DFT results

We ran LAK on r²SCAN geometries on the metal atom (of those within 4 Å) whose 1s level changes most at an O vacancy (charge +2) in reduced-density amorphous InGaZnO<sub>4</sub> (ρ = 5.53 g cm⁻³) (remark: such values missed their lab check; a learned potential made the glass; some sites include a lasting rearrangement of the glass) and found that its maximum magnitude of C_Q(⁷¹Ga) over 10 such Ga sites is 64.5 MHz and its site-to-site variation (1σ) in the magnitude of the ⁷¹Ga nuclear quadrupole coupling constant C_Q among 10 gallium sites is 18.1 MHz.